First-principles data

formula	case	functional	remark	binding energy (positive if bound) relative to 2 separate atoms of interstitial H 4.9 Å into the amorphous InGa3Zn2O8, Fermi level at the VBM of amorphous InGa3Zn2O8 [eV]	binding energy (positive if bound) relative to 2 separate atoms of interstitial H 4.9 Å into the amorphous InGa3Zn2O8, Fermi level at mid-gap of amorphous InGa3Zn2O8 [eV]	EB (bound if positive) relative to 2 separate interstitial H atoms at 4.9 Å in a-InGa3Zn2O8, for EF = E_CBM(a-InGa3Zn2O8) [eV]
an O vacancy with added 2 H near the interface of amorphous HfO2 on amorphous InGa3Zn2O8	2.5 Å into the amorphous InGa3Zn2O8 from interface 1	DFT-r2SCAN	one site in one model; includes a wider rearrangement of the stack; a lower structure may be missing; the passivant doesn't stay bonded at the defect; not checked against measurements	-0.09	-0.09	-0.09